- SrCo2In5 intermetallic (space group No. 71): r2SCAN net moment 0.00 μB per atom
- europium(II) borohydride (space group No. 60), 151Eu nuclear gamma resonance (NGR) spectrum: r2SCAN isomer shift against EuF3 (Eu) -14.4 mm/s, quadrupole coupling (Eu) 9.53 mm/s, field gradient Vzz (Eu) 7.58 ×10²¹ V/m², field gradient's asymmetry (Eu) 0.38
- indium (space group No. 69): r2SCAN interband ε2 (3 eV) 5.3, interband ε2 (5 eV) 1.2
- NbV5Rh2 intermetallic (space group No. 115): r2SCAN absorption of a small sphere in water (400 to 700 nm) 10 μm²/μm³, absorption of a small sphere in water (700 to 1350 nm) 2.5 μm²/μm³